Within RPBE-D3//r2SCAN+rVV10, WF6 on AlN(0001), top Al atoms three-quarters NH2-terminated and one-quarter NH3-terminated (associative (non-dissociative) adsorption at 1.00 nm⁻²) (remark: not checked against measurements; the gap nearly closes, so it's sensitive to the cell and method; the slab has an unscreened polarization field) is found to have an adsorption energy E_ads (negative = exothermic) of -0.34 eV.

Si-site Mg in 4H-silicon carbide (space group #186) (4H polytype, charge 0, spin 1, on the quasi-cubic site of Si, about Cs symmetry, nucleus: C with 3 Si at 1.84 to 1.85 Å and 1 Mg at 2.11 Å, 3.47 Å from the atom with the most spin, mean of 2 alike) was studied in DFT-HSE06, where its ¹³C Fermi contact term a equals 17.1 MHz, its dipolar ¹³C hyperfine coupling constant T (A∥ = a_iso + 2T) equals 17.9 MHz, its site spin magnetisation (Voronoi-cell integration) equals 0.378 electrons, its local s-channel spin population (PAW-sphere projection) equals 0.011 electrons and its p contribution to the site's PAW-sphere spin magnetisation equals 0.209 electrons.

An O atom (bonded to 4 In at 2.15 to 2.31 Å) in amorphous In-Ga-Zn oxide (In:Ga:Zn = 3:1:1) (defect-free, quenched sample 2) was studied in r2SCAN with semicore states (remark: such values missed their lab check; a learned potential made the glass; the sign means little, as η is near 1), where its ¹⁷O C_Q equals -1.98 MHz.

Within HSE06 ΔSCF on r2SCAN geometries, interstitial C in α-Al2O3 (space group R-3c) (charge +4, atom: O with 1 C at 1.43 Å and 3 Al at 1.93 to 2.16 Å, 1.4 Å from the defect) (remark: such values missed their lab check; metastable, as the same atoms form a lower defect) is found to have an O 1s core-level shift relative to the perfect crystal of 3.72 eV.

amorphous Ga-Zn-O (Ga:Zn = 1:1) containing one interstitial H2 molecule (sites beside voids, averaged) was studied in r2SCAN + transition-state theory (remark: a learned potential made the glass; not checked against measurements), where its log₁₀(k/s⁻¹) of the lowest-barrier H2 migration hop at 100 °C, q = 0 equals 1.5, its log₁₀(k/s⁻¹) of the lowest-barrier H2 migration hop at 250 °C, q = 0 equals 4.6 and its log₁₀(k/s⁻¹) of the lowest-barrier H2 migration hop at 400 °C, q = 0 equals 6.2.

the gas-phase ion-pair formation e⁻ + CF3CF=CHF → CF3CFCF⁺ (rearranged) + H⁻ + e⁻ (parent molecule: (Z)-1,2,3,3,3-pentafluoropropene) was studied in ωB97M-V//ωB97X-D3(BJ) (remark: not checked against measurements), where its thermochemical threshold at 0 K equals 11.52 eV.

the reaction HCl* → Cl* + H* on Si-terminated tetragonal MoSi2(112) precovered with 3.2 CH per nm² (surface cell area 1.24 nm²) was studied in harmonic transition-state theory on optB88-vdW//rev-vdW-DF2 (remark: the same calculation in rev-vdW-DF2 missed its lab check on clean surfaces' barriers), where its log10(kf/s⁻¹) at 200 °C equals 11.9, its log10(kf/s⁻¹) at 300 °C equals 11.8, its log10(kf/s⁻¹) at 400 °C equals 11.8 and its log10 of the backward rate constant in site⁻¹ s⁻¹ at 300 °C and unit coverages equals -5.9.

Within DFT-PBEsol, monoclinic (P21/c) ZrO2 with Sn on 3.12% of the cation sites (stress-free, one quasi-random Zr31SnO64 cell) is found to have a mean strain-clamped static permittivity, electronic plus ionic of 20.5, a lowest principal low-frequency permittivity at constant strain, electronic plus ionic of 16.8, an intermediate principal low-frequency dielectric constant at constant strain, ionic plus electronic of 21.3 and a largest principal low-frequency dielectric constant, clamped (fixed strain) of 23.4.

An In atom (bonded to 5 O; 3.14 Å from the defect) at interstitial H (charge +1; as a hydroxyl; nearest metals In at 2.7 Å, In at 2.7 Å, In at 2.8 Å, In at 3.0 Å and In at 3.1 Å) in amorphous oxide with a metal composition of In:Ga:Zn = 4:1:1 was studied in DFT-r2SCAN (remark: not checked against measurements; a learned potential made the glass; the structure isn't a minimum in HSE06; includes a lasting rearrangement of the glass; without the cell's charged background, about 0.2 eV higher per unit of positive charge; with the core hole its sign may differ), where its initial-state contribution to the In 1s binding energy shift from the average over In atoms in the defect-free film equals 0.21 eV and its initial-state In 1s core-level shift (CLS) from the same atom's binding energy in the pristine structure equals 0.04 eV.

An O atom (bonded to 1 In and 2 Ga at 1.85 to 2.09 Å) in a-InGaO (In:Ga = 1:1) (quenched sample no. 3, free of defects) was studied in HSE06 on r2SCAN geometries (remark: such values missed their lab check; a learned potential made the glass), where its ¹⁷O C_Q equals 6.32 MHz.

The ligand transfer Cl* + Hacac → acac* + HCl, which hands acac to a top Hf atom (originally bonded to 4 O and 3 Cl) on HfO2(-111) (monoclinic, chlorinated surface, 9.2 Cl/nm²) (1.31 nm² surface cell) was studied in ωB97M-V//r2SCAN+rVV10 (remark: r2SCAN+rVV10 missed its lab check on barriers; a higher saddle may lie on the way; a lower path may exist; includes the strain of a crowded layer), where its intrinsic activation energy (relative to the adsorbed reactant) equals 1.46 eV, its ETS relative to the separated reactants equals 0.83 eV and its maximum energy climb along the path through desorption, from any state to a later one equals 1.46 eV.

Within DFT-r2SCAN, titanium aluminum carbide 312 MAX phase (r2SCAN lattice parameters and atomic positions) is found to have an a-axis ρ₀λ figure of merit in the constant-mean-free-path approximation of 14.9 ×10⁻¹⁶ Ω m², a product of bulk resistivity and electron mean free path for current along c, with constant mean free path of 65.1 ×10⁻¹⁶ Ω m² and a ρλ product (constant mean free path, from the direction-averaged conductivity) of 20.1 ×10⁻¹⁶ Ω m².

Within DFT-HSE06, O-deficient site (V_O) with added N close to the a-HfO2/a-In2O3 interface (d_int = 0.0 Å (in a-HfO2, from interface #1)) (remark: one site in one model; this method missed its lab check) is found to have an isotropic 14N hyperfine parameter at the most spin-polarized atom in charge state +2 of 24.0 MHz.

the reaction Al(CH3)2Cl* + ScI3* → Al(CH3)2ClI* + ScI2* on the Al/Sc-terminated Al3Sc(111) surface was studied in r2SCAN+rVV10//rev-vdW-DF2 (remark: the same calculation in rev-vdW-DF2 missed its lab check; only an estimate, as no saddle converged), where its ΔE‡ from the separately adsorbed reactants equals 1.37 eV.

the gas-phase dissociation Ir(hfac)(C2H4)2⁻ → Ir(hfac)(C2H4)⁻ + C2H4 (hfac: hexafluoroacetylacetonato) was studied in ωB97M-V//ωB97X-D3(BJ) (remark: not checked against measurements), where its energy of dissociation at 0 K equals 2.23 eV.

Within DD-RSH-CAM, Mo in an interstitial position in cassiterite (tin dioxide) (remark: a lower state may be missing; less sure for a partly filled d or f shell; an unsure finite-size correction; the host's gap may be too wide; the guest may have taken a host atom's site; this method missed its lab check) is found to have a transition level ε(6+/5+) measured from the VBM of 0.90 eV and a transition level ε(6+/5+) measured down from the CBM of 3.24 eV.

gaseous ZrOBr (name: bromooxozirconium) was studied in ωB97M-V//ωB97X-D3(BJ) (remark: not checked against measurements; spin-contaminated), where its EA_ad equals 1.58 eV and its anion vertical detachment energy equals 1.63 eV.

The etch reaction SnF4(s) + HI(g) → SnF3I(g) + HF(g) of SnF4 in its bulk form (space group I4/mmm) was studied in RPBE//r2SCAN+rVV10 (remark: only r2SCAN+rVV10 has a lab check's verdict), where its overall reaction energy, normalized per atom removed equals -0.44 eV.

Randomly placed Ti vacancies in Ti3Al (trititanium aluminide) (space group #194) (concentration 8% on the titanium sublattice, 6.2 per 100 sites overall) was studied in DFT-PBEsol, where its root-mean-square displacement of atoms from their ideal lattice positions equals 0.10 angstrom and its largest principal strain against the perfect crystal at equal volume (in any cell, uncertain by up to 2 points) equals 1.1 %.

Within HSE06-D3(BJ)//r2SCAN+rVV10, the etch step (*N)SiF3 + H2O(g) + H2O(g) → *NH + H2O(g) + SiF3(OH)(g) (H2O breaking the last Si-N back bond, with a second H2O as the proton's relay; once the site has reacted with 2 HF; the site also has a dative bond) on β-Si3N4(0001) with surface densities of 6.0 NH2/nm² and 6.0 NH/nm² (1.50 nm² surface cell) (remark: not checked against measurements; other bonds change too; the reference surface relaxed to a lower form) is found to have a ΔEr from isolated reactants to desorbed products of -0.15 eV.

the gas-phase reaction SnMe2(NMe2)2 → SnMe(NMe2)2 + Me was studied in ωB97M-V//PBE0-D3(BJ), where its bond strength as the dissociation enthalpy at T = 298 K equals 276.1 kJ mol⁻¹, its ΔrG (298 K, 1 bar) equals 229 kJ mol⁻¹, its ΔrG (500 K, 1 bar) equals 195 kJ mol⁻¹ and its ΔrG (700 K, 1 bar) equals 161 kJ mol⁻¹.

Within RPBE on r2SCAN geometries, Al-site Ru in TiAl3 (titanium trialuminide) (space group #139) (lowest-energy inequivalent site, rich limits bounded by the elemental phases or spontaneous vacancy formation, competing compounds not considered) (remark: not checked against measurements) is found to have a dissolution energy of Ru from bulk Ru (Ti-rich) of -0.20 eV and a dissolution energy of Ru from bulk Ru (Al-rich) of 0.31 eV.

gaseous GaMe2(dmp) (dmp: 3-dimethylaminopropyl) was studied in PBE0-D3(BJ), where its d_min(Ga-C), central atom to ligand equals 1.983 angstrom, its longest Ga-C bond length, centre to ligand equals 2.001 angstrom, its Ga-N bond distance, center to ligand equals 2.203 angstrom, its IAO partial charge of the central Ga atom equals 0.79 e and its Bader charge of the central Ga atom equals 1.35 e.

Within r2SCAN-D4//PBE0-D3(BJ), the gas-phase reaction MoCl4(OiPr) → MoCl4 + OiPr (remark: not checked against measurements) is found to have a bond strength as the dissociation enthalpy at T = 298 K of 240.6 kJ mol⁻¹.

Within r2SCAN-D4//ωB97X-D3(BJ), the gas-phase dissociation AsHPh → AsH + Ph (remark: not checked against measurements) is found to have a bond dissociation energy D_0 of 2.97 eV.

Within transition-state theory on r2SCAN+rVV10, the reaction O-[C4H12NSi]* + RuCp2 → O-Ru(C5H5)* + [C4H12NSi]C5H5 (RuCp2 = bis(cyclopentadienyl)ruthenium) at a full inhibitor layer of bis(dimethylamino)dimethylsilane (bound by SiMe2(NMe2)2 + H* → SiC4H12N* + C2H7N; 2.1 per nm²) on amorphous SiO2 with 4.1 OH per nm² (1.45 nm² cell, gas at 10 Pa) (remark: not checked against measurements; a higher saddle may lie on the way; from a constrained structure, not a true saddle; one patch of a glass that a learned potential made; the slab has a lower form; with estimated vibrations) is found to have a log10 of the net rate per site in s⁻¹ at 150 °C, for this reaction in the absence of competing ones of -42.9, a log10 of the net rate per site in s⁻¹ at 250 °C, for this reaction in the absence of competing ones of -34.8 and a log10 of the net rate per site in s⁻¹ at 350 °C, for this reaction in the absence of competing ones of -29.4.

Within r2SCAN+rVV10 on r2SCAN geometries, an Al atom inserted into amorphous Na2Si2O5 (q = 0, average of the lowest-energy sites of the cells) (remark: not checked against measurements; a learned potential made the glass; charge or spin leaves the guest in some cells) is found to have a solution energy relative to bulk Al of 0.30 eV and a solution energy relative to a free aluminum atom of -3.44 eV.

Within r2SCAN-D4//ωB97X-D3(BJ), gaseous MoO2Cl(NH2) (name: amidochlorodioxomolybdenum) (remark: not checked against measurements) is found to have a vertical ionization potential of 10.56 eV, an adiabatic ionization energy of 10.18 eV and an electron affinity at the fixed neutral geometry of 0.58 eV.

an extra Mo atom in amorphous In2O3 (charge +6, Fermi level at mid-gap, mean over cells' lowest sites) was studied in PBEsol on r2SCAN geometries (remark: not checked against measurements; a learned potential made the glass), where its solution energy relative to bulk Mo equals -7.45 eV and its solution energy relative to a free molybdenum atom equals -14.56 eV.

the gas-phase reaction TeH(SiH3) → TeH + SiH3 was studied in a collision-limit estimate on ωB97M-V//PBE0-D3(BJ) (remark: not checked against measurements; spin-orbit coupling is treated only roughly), where its upper bound on log10(k∞/s⁻¹) at 200 °C equals -11.7, its upper bound on log10(k∞/s⁻¹) at 300 °C equals -6.8 and its upper bound on log10(k∞/s⁻¹) at 400 °C equals -3.3.

Within r2SCAN+rVV10, CH3Cl adsorbed on bare Cu(111) (coverage 1.14 per nm², intact) is found to have a length of the shortest adsorbate-to-surface Cl-Cu bond of 2.52 angstrom, a maximum change in C–Cl bond length upon adsorption of 0.016 angstrom and a maximum change in C–H bond length upon adsorption of 0.003 angstrom.

the aqueous conversion of [Fe(C2H2N3)(H2O)5]⁺ (octahedral, quintet, ligand bound by 1 ring N) to [Fe(C2H3N3)(OH)(H2O)3]⁺ (trigonal bipyramidal, quintet, ligand bound by 1 ring N, protonated at ring N) (balanced by liquid water; ligand, in any protonation state: 1,2,4-triazole) was studied in PBE0-D3(BJ)/SMD//B3LYP-D4 with no outer waters (remark: not checked against measurements), where its standard ΔG at 25 °C equals 11.6 kJ mol⁻¹.